Relaxed structures from a DFT study of La on Si's site in a stack of amorphous HfO2 and amorphous SiO2 between TiN(001) electrodes with 1.7 more O per nm²

They can include metastable forms and reference structures, such as a clean host or a free molecule. Learned potentials proposed many of the starting structures, and made any amorphous part.

A periodic cell (Hf35LaN65O122Si23Ti65), relaxed in HSE06:
311
Lattice="10.79 0 0 0 10.79 0 -0.2897 2.055 31.5144" pbc="T T T"
N 6.382 0.27 0.08
N 10.563 1.129 0.058
N 3.929 1.93 0.082
N 8.058 2.744 0.146
N 1.433 3.569 0.057
N 5.544 4.413 0.063
N 9.705 5.269 0.145
N 0.566 7.711 0.072
N 4.672 8.531 0.128
N 8.867 9.394 0.078
N 2.259 10.207 0.116
Ti 4.318 10.594 0.14
Ti 5.958 2.288 0.216
Ti 3.479 4.02 0.194
Ti 1.042 5.691 0.202
Ti 5.068 6.49 0.202
N 7.193 6.843 0.156
Ti 2.638 8.109 0.202
N 8.473 0.681 2.13
Ti 10.562 1.074 2.127
N 1.815 1.509 2.105
Ti 8.13 2.744 2.142
N 10.13 3.171 2.109
N 7.637 4.805 2.131
N 0.978 5.654 2.147
Ti 3.069 6.055 2.124
Ti 7.248 6.897 2.144
N 9.293 7.325 2.124
N 2.633 8.151 2.146
N 6.812 8.98 2.106
N 0.149 9.814 2.086
N 4.326 10.634 2.144
Ti 6.419 0.277 2.181
Ti 3.859 1.905 2.151
N 5.985 2.333 2.157
Ti 1.362 3.504 2.191
N 3.483 3.989 2.153
Ti 5.628 4.42 2.208
Ti 9.634 5.251 2.169
N 5.149 6.488 2.159
Ti 0.514 7.776 2.202
Ti 4.777 8.571 2.205
Ti 8.861 9.387 2.173
Ti 2.207 10.287 2.168
N 10.54 1.105 4.243
Ti 5.978 2.295 4.208
N 8.056 2.76 4.246
N 1.408 3.588 4.238
Ti 3.477 4.032 4.228
N 9.707 5.238 4.239
Ti 1.039 5.698 4.214
Ti 5.091 6.512 4.22
N 0.565 7.746 4.234
Ti 6.846 9.013 4.233
N 8.893 9.397 4.241
Ti 0.131 9.795 4.226
N 2.236 10.232 4.243
Ti 4.364 10.65 4.244
N 6.404 11.039 4.248
Ti 8.425 0.716 4.342
Ti 1.852 1.517 4.297
N 3.89 1.931 4.258
Ti 10.118 3.19 4.302
N 5.553 4.418 4.253
Ti 7.614 4.79 4.309
N 3.074 6.086 4.277
N 7.226 6.901 4.257
Ti 9.326 7.281 4.324
Ti 2.62 8.122 4.261
N 4.734 8.57 4.255
N 5.98 2.338 6.33
Ti 1.361 3.566 6.303
N 3.474 4.019 6.312
Ti 5.588 4.461 6.293
Ti 9.675 5.27 6.302
N 5.148 6.501 6.321
Ti 0.595 7.783 6.281
Ti 4.772 8.547 6.299
Ti 8.881 9.366 6.316
Ti 2.228 10.285 6.31
Ti 6.413 11.032 6.314
N 8.481 0.675 6.364
Ti 10.582 1.071 6.356
N 1.819 1.535 6.351
Ti 3.859 1.976 6.394
Ti 8.06 2.77 6.378
N 10.11 3.175 6.4
N 7.638 4.831 6.384
N 0.991 5.685 6.361
Ti 3.132 6.066 6.441
Ti 7.176 6.898 6.399
N 9.299 7.32 6.399
N 2.671 8.17 6.353
N 6.827 8.989 6.407
N 0.169 9.812 6.393
N 4.325 10.65 6.351
N 5.531 4.44 8.342
Ti 4.399 10.586 8.327
Ti 8.422 0.664 8.388
Ti 1.801 1.522 8.371
Ti 5.966 2.307 8.39
Ti 10.151 3.283 8.415
N 1.376 3.643 8.413
Ti 3.454 4.07 8.352
Ti 7.597 4.743 8.434
N 9.717 5.237 8.404
Ti 0.964 5.727 8.423
Ti 5.135 6.543 8.398
Ti 9.39 7.292 8.44
N 0.594 7.769 8.423
Ti 2.629 8.224 8.413
N 4.777 8.603 8.379
N 8.934 9.388 8.392
N 2.284 10.264 8.397
N 6.389 11.043 8.439
N 10.57 1.082 8.524
N 3.884 1.936 8.456
N 3.069 6.13 8.541
N 7.233 6.901 8.526
Ti 0.155 9.742 8.489
N 8.054 2.748 8.579
Ti 6.855 9.079 8.568
O 5.896 2.448 10.339
O 7.574 4.762 10.446
O 2.828 8.173 10.444
O 0.495 9.906 10.445
O 8.544 11.425 10.405
O 1.707 1.907 10.513
O 5.171 6.523 10.512
O 9.233 7.099 10.518
O 7.136 8.905 10.539
Hf 3.864 2.103 10.569
O 10.123 3.052 10.614
O 3.136 4.066 10.557
O 1.024 5.828 10.583
Hf 3.226 6.192 10.675
Hf 7.168 6.773 10.708
Hf 7.804 2.725 10.911
Hf 10.62 0.986 10.968
O 3.948 10.883 11.09
Hf 1.06 3.908 11.379
Hf 2.255 9.786 11.578
Hf 10.46 7.039 12.028
Hf 7.899 10.156 11.999
O 6.848 1.153 12.374
O 4.319 2.305 12.495
O 1.372 8.106 12.544
O 1.114 11.212 12.515
O 9.376 1.183 12.575
O 10.585 5.041 12.686
O 2.708 5.55 12.676
O 9.418 8.88 12.655
O 7.972 3.538 12.785
O 7.181 6.756 12.84
O 6.089 9.519 12.917
O 5.207 4.677 12.967
O 1.668 3.032 13.193
Hf 4.94 11.278 13.159
O 3.176 10.296 13.608
Hf 3.569 3.828 13.656
Hf 6.886 4.923 13.799
Hf 8.08 1.822 14.009
Hf 2.281 7.072 13.98
O 10.247 7.013 14.159
O 4.079 7.765 14.185
Hf 6.093 7.957 14.224
Hf 1.834 1.002 14.333
O 8.244 10.439 14.32
O 3.684 1.914 14.712
Hf 10.413 4.924 14.72
Hf 9.743 9.024 14.711
O 6.036 11.645 14.836
O 9.667 3.012 14.961
O 0.15 10.717 14.985
O 6.775 3.255 15.074
O 1.544 5.608 15.204
O 5.998 6.179 15.217
O 8.436 5.25 15.524
O 7.905 8.225 15.502
O 1.74 8.348 15.472
O 4.141 4.249 15.566
O 5.487 9.214 15.757
O 8.199 1.496 16.131
O 1.245 2.11 16.083
Hf 5.117 2.304 16.09
Hf 3.53 9.096 16.191
Hf 7.151 10.383 16.194
O 2.821 10.911 16.366
Hf 10.23 1.185 16.478
O 10.241 8.039 16.679
Hf 8.05 3.465 16.825
Hf 4.898 5.647 16.841
O 10.459 5.55 16.836
O 3.422 7.018 16.877
Hf 8.512 6.819 16.994
Hf 1.264 6.913 16.955
O 9.145 10.235 16.987
O 6.088 3.94 17.319
O 6.07 11.684 17.397
O 9.846 2.864 17.639
O 3.969 2.467 17.723
O 6.434 6.879 17.699
Hf 2.228 1.52 17.792
O 0.492 11.134 18.04
O 7.001 9.534 18.129
O 4.017 9.342 18.224
O 8.472 5.017 18.287
O 1.449 8.527 18.297
Hf 10.283 9.301 18.437
Hf 10.545 4.448 18.566
O 1.377 5.768 18.66
O 7.497 2.438 18.835
O 4.316 5.158 18.847
O 1.39 3.213 18.874
O 9.107 7.457 18.906
Hf 5.678 8.306 18.986
Hf 5.624 3.374 19.245
Hf 7.081 11.298 19.21
Hf 2.606 4.564 19.722
O 2.809 11.491 19.723
Hf 2.665 9.342 19.76
O 9.067 10.481 19.93
O 5.502 1.437 20.131
O 3.767 3.031 20.209
Hf 8.073 5.939 20.175
O 6.538 4.659 20.403
O 6.626 7.264 20.377
O 3.915 7.952 20.381
O 0.526 9.438 20.419
O 6.263 9.756 20.488
O 10.017 4.777 20.58
Si 3.95 1.41 20.788
Si 10.065 10.153 21.201
O 1.694 5.049 21.458
O 4.065 10.566 21.481
Si 0.209 4.588 21.934
La 5.223 6.382 21.918
Si 5.566 10.089 21.895
O -0.179 11.423 22.002
O 7.99 6.092 22.17
O 3.962 2.127 22.278
O 9.328 9.153 22.255
O 0.33 3.06 22.444
O 6.527 11.169 22.61
O 5.447 8.842 22.995
Si 0.461 1.611 23.114
O 10.282 5.366 23.155
O 5.491 4.854 23.341
Si 8.783 5.887 23.548
O 1.982 11.967 23.461
O 0.588 8.419 23.647
Si 3.457 1.773 23.748
Si 9.766 8.675 23.752
O 6.718 2.656 23.851
O 3.088 9.283 23.987
Si 6.265 11.927 24.025
O 8.975 7.354 24.211
O 4.673 11.643 24.348
Si 6.456 4.157 24.389
Si 4.556 8.745 24.376
O 7.9 4.922 24.508
O 10.488 12.208 24.522
O 4.345 7.134 24.582
Si 1.705 8.864 24.724
O 3.336 2.995 24.784
O 9.531 9.81 24.868
O 7.146 11.289 25.18
O 1.206 10.156 25.521
Si 10.554 10.905 25.499
O 2.021 7.608 25.694
O 5.601 4.072 25.782
O 5.154 9.247 25.78
Si 3.397 6.789 25.907
Si 4.004 3.856 25.982
O 3.16 5.235 25.955
Si 7.221 11.554 26.776
O 7.92 2.195 27.013
O 10.286 11.334 26.998
O 4.119 7.367 27.235
Si 4.983 8.736 27.348
O 7.96 10.225 27.313
O 5.687 11.738 27.293
O 3.76 3.26 27.442
O 8.261 4.799 27.67
O 8.748 7.481 27.683
O 1.729 12.423 27.706
O 10.211 2.99 27.896
Si 8.614 3.251 28.037
O 6.373 8.441 28.061
Si 0.147 12.345 28.088
Si 7.957 8.848 28.175
O 4.209 9.855 28.243
Si 2.813 2.518 28.51
Si 8.579 6.112 28.597
Si 5.007 11.232 28.67
O 3.91 12.312 29.294
O 8.11 2.897 29.527
O 2.021 3.447 29.532
O 9.823 5.64 29.534
O 7.367 6.518 29.602
O 8.669 9.222 29.57
O -0.06 11.784 29.566
O 6.209 10.975 29.669
Ti 8.157 2.764 31.335
Ti 9.904 5.265 31.344
Ti 8.99 9.318 31.349
Ti 1.624 3.571 31.371
Ti 7.267 6.82 31.399
Ti -0.161 11.825 31.4
N 2.776 8.126 31.48
Ti 6.538 11.098 31.501

A periodic cell (Hf35LaN65O122Si23Ti65), relaxed in HSE06:
311
Lattice="10.79 0 0 0 10.79 0 -0.2897 2.055 31.5144" pbc="T T T"
N 6.377 0.244 0.082
N 10.562 1.097 0.06
N 3.924 1.901 0.089
N 8.057 2.72 0.148
N 1.429 3.541 0.064
N 5.54 4.385 0.066
N 9.702 5.245 0.147
N 0.564 7.686 0.073
N 4.667 8.506 0.129
N 8.867 9.371 0.08
N 2.255 10.182 0.128
Ti 4.318 10.57 0.14
Ti 5.954 2.261 0.221
Ti 3.477 3.992 0.198
Ti 1.041 5.66 0.203
Ti 5.065 6.461 0.204
N 7.188 6.816 0.157
Ti 2.635 8.081 0.205
N 8.47 0.653 2.135
Ti 10.559 1.045 2.135
N 1.812 1.48 2.118
Ti 8.121 2.714 2.144
N 10.128 3.141 2.111
N 7.633 4.777 2.134
N 0.975 5.625 2.149
Ti 3.066 6.028 2.127
Ti 7.245 6.869 2.145
N 9.29 7.298 2.124
N 6.809 8.952 2.108
N 0.148 9.785 2.093
Ti 6.415 0.25 2.182
Ti 3.86 1.871 2.158
N 5.982 2.304 2.163
Ti 1.36 3.478 2.192
N 3.48 3.96 2.158
Ti 5.626 4.389 2.212
Ti 9.632 5.22 2.173
N 5.146 6.459 2.161
Ti 0.514 7.751 2.204
N 2.631 8.124 2.152
Ti 4.769 8.545 2.206
Ti 8.86 9.36 2.175
Ti 2.204 10.255 2.169
N 4.321 10.605 2.152
N 10.537 1.075 4.247
Ti 5.972 2.262 4.207
N 1.406 3.552 4.242
Ti 3.474 3.999 4.235
N 9.704 5.206 4.24
Ti 1.039 5.663 4.219
Ti 5.089 6.482 4.226
N 0.562 7.715 4.236
Ti 6.847 8.987 4.234
N 8.888 9.367 4.238
Ti 0.126 9.771 4.249
Ti 8.418 0.683 4.344
Ti 1.855 1.48 4.317
N 3.887 1.897 4.27
N 8.053 2.73 4.25
Ti 10.119 3.156 4.303
N 5.55 4.386 4.257
Ti 7.611 4.76 4.311
N 3.071 6.053 4.276
N 7.225 6.87 4.256
Ti 9.325 7.252 4.319
Ti 2.614 8.093 4.269
N 4.732 8.538 4.259
N 2.233 10.203 4.261
Ti 4.364 10.615 4.267
N 6.401 11.01 4.255
N 5.975 2.304 6.34
Ti 1.358 3.532 6.312
N 3.473 3.983 6.318
Ti 5.59 4.422 6.295
Ti 9.671 5.234 6.3
N 5.147 6.465 6.32
Ti 0.592 7.743 6.282
Ti 4.774 8.514 6.306
Ti 8.876 9.337 6.308
Ti 6.394 11.001 6.327
N 8.475 0.645 6.37
Ti 10.586 1.046 6.355
N 1.818 1.499 6.367
Ti 3.853 1.934 6.407
Ti 8.057 2.74 6.383
N 10.107 3.143 6.402
N 7.636 4.799 6.385
N 0.99 5.648 6.361
Ti 3.135 6.034 6.433
Ti 7.175 6.863 6.397
N 9.297 7.287 6.397
N 2.669 8.132 6.353
N 6.825 8.958 6.405
N 0.165 9.78 6.394
Ti 2.234 10.243 6.35
N 4.318 10.612 6.361
N 5.532 4.401 8.344
Ti 4.414 10.547 8.337
Ti 8.416 0.647 8.398
Ti 1.789 1.498 8.391
Ti 5.96 2.282 8.404
Ti 10.147 3.241 8.419
N 1.376 3.596 8.418
Ti 3.456 4.021 8.354
Ti 7.602 4.712 8.437
N 9.715 5.204 8.403
Ti 0.962 5.684 8.432
Ti 5.147 6.505 8.389
Ti 9.39 7.247 8.444
N 0.589 7.734 8.419
Ti 2.626 8.153 8.4
N 4.784 8.563 8.376
N 8.92 9.36 8.387
N 10.562 1.063 8.508
N 3.882 1.896 8.486
N 3.076 6.076 8.528
N 7.237 6.873 8.522
Ti 0.104 9.718 8.454
N 2.286 10.213 8.549
N 6.393 11.014 8.454
N 8.048 2.72 8.585
Ti 6.874 9.047 8.574
O 5.88 2.424 10.363
O 7.577 4.741 10.441
O 2.869 8.072 10.405
O 0.307 9.877 10.428
O 8.565 11.433 10.429
O 1.713 1.819 10.514
O 5.19 6.478 10.498
O 9.239 7.086 10.508
O 7.15 8.885 10.535
Hf 3.86 2.06 10.616
O 10.129 3.026 10.629
O 3.129 4.007 10.565
O 1.04 5.8 10.551
Hf 3.257 6.108 10.678
Hf 7.18 6.753 10.715
Hf 7.792 2.71 10.922
Hf 10.629 0.985 11.05
O 3.956 10.826 11.149
Hf 2.173 9.765 11.202
Hf 1.032 3.923 11.405
Hf 10.463 7.086 12.034
Hf 7.92 10.146 12.003
O 6.888 1.153 12.382
O 1.395 8.15 12.43
O 1.288 11.079 12.52
O 9.445 1.178 12.637
O 4.247 2.229 12.564
O 10.573 5.073 12.674
O 2.683 5.548 12.652
O 9.415 8.885 12.669
O 7.976 3.532 12.782
O 7.189 6.734 12.825
O 6.128 9.501 12.894
O 5.194 4.622 12.958
O 1.634 3.036 13.182
Hf 4.968 11.205 13.159
Hf 3.534 3.846 13.694
Hf 6.871 4.91 13.796
Hf 2.279 7.131 13.916
Hf 8.084 1.835 14.034
O 10.31 7.055 14.147
O 4.107 7.739 14.086
O 3.374 10.326 14.061
Hf 6.114 7.947 14.223
O 8.24 10.463 14.323
Hf 1.879 0.99 14.388
Hf 10.432 4.944 14.722
Hf 9.767 9.062 14.748
O 3.604 2.062 14.838
O 6.016 11.685 14.835
O 9.66 3.037 14.963
O 0.161 10.763 14.989
O 6.786 3.277 15.087
O 1.575 5.648 15.16
O 6.027 6.187 15.206
O 1.738 8.397 15.41
O 8.459 5.281 15.508
O 7.932 8.231 15.482
O 4.156 4.345 15.569
O 5.524 9.201 15.746
O 1.223 2.167 16.098
Hf 5.107 2.365 16.112
Hf 3.526 9.228 16.057
O 8.195 1.523 16.156
Hf 7.146 10.412 16.194
Hf 10.233 1.23 16.484
O 2.763 10.98 16.47
O 10.265 8.056 16.661
Hf 8.049 3.503 16.837
O 10.493 5.581 16.811
Hf 4.896 5.721 16.843
O 3.442 7.112 16.815
Hf 1.304 6.961 16.92
O 9.172 10.231 16.918
Hf 8.525 6.85 16.976
O 6.089 4 17.319
O 6.05 11.714 17.395
O 9.848 2.917 17.647
O 6.451 6.934 17.679
Hf 2.208 1.608 17.828
O 3.966 2.546 17.751
O 7.03 9.587 18.125
O 0.464 11.201 18.062
O 4.031 9.404 18.185
O 8.48 5.069 18.275
O 1.446 8.573 18.269
Hf 10.289 9.337 18.421
Hf 10.552 4.51 18.558
O 1.397 5.826 18.636
O 7.486 2.492 18.822
O 4.315 5.235 18.848
O 1.378 3.282 18.918
O 9.12 7.501 18.89
Hf 5.673 8.367 18.952
Hf 5.614 3.435 19.242
Hf 7.07 11.353 19.207
Hf 2.606 4.64 19.736
Hf 2.684 9.399 19.7
O 2.808 11.558 19.732
O 9.056 10.532 19.911
O 5.499 1.503 20.134
O 3.766 3.104 20.228
Hf 8.076 6.003 20.161
O 6.542 4.721 20.39
O 6.628 7.324 20.352
O 3.921 8.011 20.351
O 0.521 9.49 20.39
O 6.249 9.811 20.469
O 10.02 4.839 20.574
Si 3.95 1.472 20.798
Si 10.064 10.204 21.175
O 1.688 5.127 21.465
O 4.067 10.63 21.487
Si 0.206 4.641 21.93
La 5.233 6.422 21.887
Si 5.562 10.134 21.885
O -0.186 11.478 21.98
O 7.979 6.147 22.158
O 9.333 9.2 22.233
O 3.97 2.187 22.289
O 0.35 3.111 22.431
O 6.537 11.204 22.601
O 5.446 8.879 22.979
Si 0.467 1.655 23.092
O 10.264 5.4 23.154
O 5.484 4.886 23.319
O 1.985 11.993 23.435
Si 8.768 5.933 23.537
O 0.588 8.454 23.628
Si 3.458 1.795 23.746
Si 9.766 8.717 23.727
O 6.716 2.687 23.859
O 3.091 9.314 23.979
Si 6.268 11.954 24.018
O 8.97 7.401 24.196
O 4.677 11.662 24.338
Si 6.442 4.195 24.374
Si 4.558 8.772 24.36
O 7.882 4.97 24.496
O 10.501 12.25 24.506
O 4.34 7.161 24.564
Si 1.704 8.894 24.706
O 3.323 2.993 24.811
O 9.534 9.853 24.844
O 7.145 11.306 25.173
O 1.209 10.187 25.506
Si -0.229 10.941 25.477
O 2.015 7.635 25.676
O 5.587 4.107 25.77
O 5.162 9.261 25.769
O 3.148 5.257 25.934
Si 3.389 6.811 25.884
Si 3.994 3.88 25.983
Si 7.227 11.556 26.768
O 7.932 2.192 27.013
O 10.288 11.356 26.981
O 4.112 7.38 27.217
Si 4.984 8.744 27.331
O 7.962 10.222 27.306
O 5.697 11.747 27.295
O 3.756 3.301 27.456
O 8.258 4.791 27.674
O 8.744 7.474 27.686
O 1.737 12.431 27.703
O 10.217 2.994 27.916
Si 8.617 3.245 28.042
O 6.369 8.441 28.055
Si 0.154 12.347 28.083
Si 7.954 8.845 28.17
O 4.209 9.862 28.229
Si 2.819 2.527 28.508
Si 8.575 6.104 28.598
Si 5.01 11.233 28.663
O 3.916 12.317 29.29
O 8.108 2.882 29.53
O 2.015 3.436 29.54
O 9.818 5.627 29.538
O 7.361 6.504 29.604
O 8.661 9.212 29.571
O -0.052 11.767 29.558
O 6.204 10.961 29.67
Ti 8.154 2.737 31.336
Ti 9.896 5.24 31.344
Ti 8.988 9.292 31.35
Ti 1.62 3.549 31.374
Ti 7.262 6.796 31.4
Ti -0.167 11.807 31.387
N 2.773 8.098 31.484
Ti 6.532 11.07 31.499

A periodic cell (Hf35N65O122Si24Ti65), relaxed in HSE06:
311
Lattice="10.79 0 0 0 10.79 0 -0.2897 2.055 31.5144" pbc="T T T"
N 10.608 1.182 0.041
N 1.448 3.603 0.035
N 0.585 7.748 0.048
N 6.406 0.311 0.075
N 3.951 1.964 0.098
N 5.557 4.446 0.061
N 9.721 5.317 0.128
N 7.215 6.885 0.141
N 4.695 8.568 0.122
N 8.877 9.422 0.071
N 2.271 10.251 0.084
Ti 4.322 10.643 0.134
Ti 5.992 2.324 0.208
N 8.061 2.775 0.154
Ti 3.503 4.048 0.188
Ti 1.061 5.746 0.188
Ti 5.083 6.523 0.189
Ti 2.668 8.147 0.186
N 8.499 0.714 2.12
Ti 10.593 1.1 2.104
N 1.833 1.541 2.098
N 6.002 2.366 2.144
Ti 8.183 2.778 2.146
N 10.151 3.206 2.098
N 3.502 4.024 2.148
N 7.658 4.839 2.126
Ti 9.661 5.302 2.147
N 0.996 5.689 2.137
Ti 3.083 6.079 2.116
Ti 7.275 6.941 2.139
N 9.313 7.362 2.119
N 2.655 8.183 2.131
N 6.831 9.013 2.095
N 0.169 9.848 2.072
N 4.348 10.666 2.134
Ti 6.424 0.299 2.181
Ti 3.842 1.944 2.15
Ti 1.384 3.535 2.179
Ti 5.642 4.455 2.204
N 5.168 6.518 2.151
Ti 0.526 7.81 2.189
Ti 4.805 8.592 2.203
Ti 8.87 9.414 2.153
Ti 2.249 10.332 2.156
N 10.568 1.132 4.231
N 3.912 1.954 4.244
Ti 6.017 2.324 4.23
N 8.08 2.786 4.229
N 1.429 3.619 4.233
Ti 3.503 4.053 4.211
N 9.73 5.268 4.233
Ti 1.062 5.739 4.201
Ti 5.108 6.537 4.226
N 0.59 7.773 4.23
N 4.754 8.6 4.249
Ti 6.86 9.041 4.224
N 8.918 9.426 4.234
Ti 0.169 9.814 4.192
N 2.255 10.257 4.241
Ti 4.366 10.68 4.212
N 6.426 11.062 4.249
Ti 8.465 0.75 4.335
Ti 1.851 1.534 4.319
Ti 10.137 3.223 4.289
N 5.575 4.444 4.251
Ti 7.638 4.809 4.291
N 3.095 6.112 4.269
N 7.249 6.93 4.254
Ti 9.351 7.313 4.328
Ti 2.644 8.151 4.267
N 6.006 2.358 6.327
Ti 1.389 3.583 6.297
N 3.5 4.041 6.31
Ti 5.606 4.487 6.289
Ti 9.71 5.303 6.308
N 5.171 6.523 6.324
Ti 0.612 7.804 6.28
Ti 4.808 8.57 6.294
Ti 8.895 9.379 6.319
Ti 2.25 10.312 6.306
Ti 6.445 11.051 6.304
N 8.507 0.693 6.361
Ti 10.606 1.089 6.358
N 1.843 1.555 6.357
Ti 3.885 2.002 6.387
Ti 8.089 2.786 6.353
N 10.136 3.197 6.402
N 7.663 4.854 6.383
N 1.012 5.709 6.359
Ti 3.142 6.076 6.44
Ti 7.212 6.926 6.385
N 9.323 7.343 6.401
N 2.694 8.19 6.351
N 6.851 9.008 6.407
N 0.194 9.833 6.389
N 4.35 10.67 6.358
N 5.559 4.454 8.334
Ti 4.414 10.599 8.34
Ti 8.47 0.687 8.391
Ti 1.811 1.544 8.367
Ti 6.004 2.332 8.387
Ti 10.167 3.303 8.432
N 1.399 3.659 8.394
Ti 3.486 4.091 8.361
Ti 7.625 4.745 8.447
N 9.742 5.25 8.405
Ti 1.002 5.739 8.445
Ti 5.154 6.551 8.397
Ti 9.414 7.307 8.449
N 0.617 7.784 8.419
Ti 2.654 8.237 8.419
N 4.808 8.624 8.379
N 8.96 9.406 8.394
N 2.309 10.279 8.384
N 6.414 11.052 8.424
N 10.598 1.097 8.514
N 3.91 1.95 8.452
N 7.255 6.916 8.519
Ti 0.187 9.758 8.518
N 8.09 2.762 8.565
N 3.097 6.143 8.559
Ti 6.882 9.101 8.609
O 5.934 2.446 10.322
O 7.597 4.763 10.431
O 2.853 8.183 10.429
O 0.518 9.924 10.443
O 8.576 11.439 10.407
O 1.737 1.924 10.519
O 3.179 4.08 10.529
O 5.196 6.526 10.493
O 9.255 7.103 10.52
O 7.166 8.907 10.531
Hf 3.89 2.11 10.572
O 10.153 3.058 10.624
O 1.043 5.826 10.57
Hf 3.247 6.206 10.72
Hf 7.197 6.766 10.73
Hf 7.84 2.704 10.948
Hf 10.661 1.001 11.004
O 3.965 10.882 11.046
Hf 1.102 3.936 11.445
Hf 2.293 9.779 11.616
Hf 7.941 10.157 12.039
Hf 10.456 7.033 12.073
O 6.875 1.152 12.378
O 4.365 2.303 12.482
O 1.388 8.063 12.524
O 1.131 11.193 12.54
O 9.392 1.158 12.589
O 2.635 5.452 12.646
O 10.595 5.036 12.723
O 9.428 8.841 12.699
O 8.012 3.524 12.789
O 7.225 6.729 12.828
O 6.132 9.517 12.903
O 5.224 4.68 12.982
O 1.685 2.994 13.222
Hf 4.955 11.263 13.163
O 3.2 10.251 13.545
Hf 3.589 3.798 13.668
Hf 6.91 4.895 13.818
O 4.152 7.533 13.813
Hf 2.298 7.052 13.989
Hf 8.096 1.79 14.05
O 10.309 7.001 14.213
Hf 6.046 7.917 14.174
O 8.255 10.406 14.332
Hf 1.856 0.94 14.402
O 3.727 1.843 14.679
Hf 10.461 4.904 14.79
Hf 9.726 8.978 14.788
O 6.073 11.59 14.827
O 9.662 2.993 15.02
O 6.82 3.217 15.043
O 0.158 10.653 15.027
O 1.613 5.57 15.219
O 6.083 6.172 15.244
O 1.858 8.289 15.514
O 4.192 4.181 15.556
O 8.498 5.239 15.571
O 7.889 8.2 15.555
O 5.385 9.155 15.696
O 1.237 2.083 16.097
Hf 5.173 2.242 16.064
O 8.205 1.438 16.162
Hf 7.118 10.292 16.225
Hf 3.517 9.127 16.444
O 2.782 10.914 16.365
Hf 10.233 1.142 16.522
Hf 8.139 3.431 16.85
Hf 4.944 5.587 16.846
O 10.248 7.934 16.768
O 10.584 5.429 16.9
O 3.5 6.978 16.916
Hf 1.341 6.826 17.027
O 9.131 10.155 16.993
Hf 8.443 6.782 17.066
O 6.158 3.83 17.276
O 6.062 11.596 17.385
O 4.025 2.341 17.695
O 9.892 2.806 17.717
O 6.44 6.789 17.844
Hf 2.203 1.597 17.886
O 0.48 11.097 18.071
O 1.505 8.56 18.246
O 6.894 9.418 18.166
O 8.494 4.959 18.298
Hf 10.304 9.27 18.441
O 4.076 9.397 18.356
Hf -0.103 4.387 18.668
O 4.367 4.959 18.671
O 1.491 5.786 18.778
O 7.479 2.284 18.865
O 1.5 3.235 18.923
O 8.968 7.417 19.003
Hf 5.577 3.17 19.139
Hf 5.56 8.159 19.217
Hf 7.037 11.146 19.244
Hf 2.604 9.316 19.844
O 2.716 11.466 19.75
O 9.023 10.381 19.936
Hf 2.854 4.748 20.012
O 5.42 12.065 20.091
O 3.76 2.957 20.164
Hf 8.043 5.89 20.169
O 3.767 7.864 20.282
O 0.462 9.325 20.429
O 6.491 4.419 20.486
O 9.935 4.707 20.596
O 6.178 6.787 20.606
O 6.267 9.555 20.611
Si 3.885 12.128 20.779
Si 10.006 10.054 21.22
Si 5.294 5.452 21.271
O 4.006 10.456 21.45
O 1.569 4.987 21.534
Si 0.109 4.518 21.976
O 8.268 6.234 22.041
Si 5.492 9.98 21.979
O 10.576 11.326 21.993
O 3.839 2.052 22.254
O 9.264 9.111 22.307
O 0.187 2.967 22.404
O 6.353 11.209 22.595
O 5.621 5.241 22.866
Si 0.356 1.551 23.105
O 5.435 8.84 23.126
O 10.245 5.242 23.263
Si 8.788 5.916 23.516
O 1.876 11.936 23.483
O 6.412 2.822 23.608
Si 3.316 1.814 23.743
O 0.554 8.449 23.689
Si 9.73 8.661 23.804
Si 6.109 12.068 23.954
Si 6.271 4.374 24.059
O 3.067 9.242 24.058
O 7.752 4.983 24.343
O 8.984 7.325 24.28
Si 4.518 8.621 24.431
O 4.558 11.8 24.428
O 10.369 12.182 24.509
O 3.109 3.131 24.659
O 4.244 7.063 24.774
Si 1.667 8.889 24.777
O 9.468 9.791 24.925
O 7.09 11.54 25.097
O 5.328 4.361 25.393
O 1.158 10.208 25.534
Si 10.489 10.908 25.514
O 1.909 7.687 25.832
O 5.104 9.217 25.831
Si 3.82 3.966 25.851
O 2.921 5.279 26.128
Si 3.258 6.826 26.057
Si 7.169 11.63 26.708
O 7.886 2.244 27.04
O 10.245 11.371 27.015
O 7.878 10.261 27.212
O 3.792 3.227 27.286
O 5.651 11.777 27.261
O 4.009 7.404 27.385
Si 4.923 8.75 27.394
O 8.25 4.848 27.66
O 8.705 7.537 27.669
O 1.717 12.48 27.688
O 10.204 3.037 27.889
Si 8.609 3.301 28.027
O 6.329 8.482 28.112
Si 7.906 8.914 28.128
Si 0.137 12.388 28.072
O 4.189 9.907 28.289
Si 2.85 2.572 28.424
Si 8.565 6.166 28.576
Si 5.003 11.284 28.648
O 3.927 12.392 29.262
O 8.131 2.963 29.535
O 2.096 3.524 29.475
O 9.821 5.696 29.513
O 8.647 9.306 29.517
O 7.367 6.543 29.61
O -0.048 11.841 29.561
O 6.215 11.053 29.652
Ti 8.167 2.801 31.329
Ti 1.622 3.6 31.28
Ti 9.935 5.315 31.311
Ti 8.983 9.368 31.29
Ti 7.278 6.855 31.398
Ti -0.108 11.85 31.393
N 2.796 8.166 31.477
Ti 6.541 11.137 31.473
